Computed values

Compound; Symmetry; System; Theory; Result
Co₂GeO₃; P-1, no. 2; 300 K; r2SCAN+U; "lattice thermal conductivity 4.5 W/(m K); isotopically pure lattice thermal conductivity 4.6 W/(m K); lattice thermal conductivity in 100 nm grains 3.1 W/(m K); lattice thermal diffusivity 1.7 mm²/s; isochoric heat capacity 2.71 MJ/(m³ K); heat capacity weighted anharmonic linewidth percent of frequency 2.9"
CsAg(NO₃)₂; C2/m, no. 12; mobile electrons; r2SCAN + spin-orbit coupling; "highest power factor over relaxation time (300 K) 11 ×10¹⁰ W/(m K² s); highest power factor over relaxation time (600 K) 15 ×10¹⁰ W/(m K² s); highest power factor over relaxation time (900 K) 16 ×10¹⁰ W/(m K² s)"
SrMg₂BiSb; P3m1, no. 156; 600 K; r2SCAN+rVV10; "lattice thermal conductivity within one 100 nm grain (a) 1.9 W/(m K); lattice thermal conductivity within one 100 nm grain (b) 1.9 W/(m K); lattice thermal conductivity within one 100 nm grain (c) 1.4 W/(m K)"
Sr₃GeN₃; R-3, no. 148; -; r2SCAN; energy of formation -0.80 eV per atom
inverse spinel nickel manganite; Imma, no. 74; -; r2SCAN+U; "rms displacement at 298 K (Ni, a) 0.067 Å; rms displacement at 298 K (Ni, b) 0.067 Å; rms displacement at 298 K (Ni, c) 0.069 Å; rms displacement at 298 K (Mn, a) 0.065 Å; rms displacement at 298 K (Mn, b) 0.070 Å; rms displacement at 298 K (Mn, c) 0.065 Å"
Mg3V2O8; Cmce; holes; r2SCAN + spin-orbit coupling; "Seebeck coefficient at 300 K (doping 1e+18 per cm³) 668 μV/K; Seebeck coefficient at 300 K (doping 1e+19 per cm³) 470 μV/K; Seebeck coefficient at 300 K (doping 1e+20 per cm³) 276 μV/K; Seebeck coefficient at 300 K (doping 1e+21 per cm³) 107 μV/K"
ordered Sr₀.₇₅Ca₀.₂₅Te; Cmmm, no. 65; -; r2SCAN+rVV10; calculated band gap 2.02 eV
InAlO₃; P6₃/mmc, no. 194; 300 K; r2SCAN; "median free path (heat carriers) 100 nm; median speed (heat carriers) 3.7 km/s; median lifetime (heat carriers) 22 ps"